DFT results

| crystal | system | functional | remark | smallest-magnitude principal value of the ¹⁹F hyperfine tensor [MHz] | principal value of A(¹⁹F) with the second-largest magnitude [MHz] | largest-magnitude principal value of the ¹⁹F hyperfine tensor [MHz] | core contribution to the ¹⁹F Fermi-contact hyperfine coupling [MHz] |
|---|---|---|---|---|---|---|---|
| 4H-silicon carbide | magnesium-fluorine pair (Mg_Si–F_i), 4H polytype, charge 0, spin 1/2, on the quasi-cubic site of Si, about Cs symmetry, nucleus: F with 1 C at 1.44 Å and 1 Mg at 1.79 Å, part of the defect, 2.38 Å from the atom with the most spin | HSE | in a test radical the isotropic part was over 25% off the all-electron value | 169 | 173 | 257 | -15.1 |